* Al<sub>3</sub>O<sub>6</sub>Rh [P2<sub>1</sub>/c, no. 14]: r2SCAN+rVV10 calculated density 4.70 g cm⁻³, E<sub>hull</sub> (compound itself excluded from the hull) 68 meV atom⁻¹, energy of cohesion 6.11 eV per atom
* AlMn<sub>4</sub>Nb<sub>2</sub>Ti [P4/mmm, no. 123]: r²SCAN shear elastic modulus 54 GPa, Young modulus 137 GPa
* La<sub>2</sub>NiS<sub>6</sub>Zn [Pc, no. 7]: r2SCAN+rVV10 atomic volume 21 A^3/atom
* AsFe<sub>2</sub>O<sub>5</sub> [C2/m, no. 12]: a test of r2SCAN+U's magnetic order (no splitting calculated) (remark: not an altermagnet) HSE06 mean altermagnetic band splitting 0.000 eV